Crystal  Symmetry  Functional  Volume [Å^3/atom]
UPdCu₄  F4̄3m  SevenNet-l3i5 (machine-learned potential)  14.6
Mg₄Pt₂PdIn  R3̄m  r²SCAN  16.8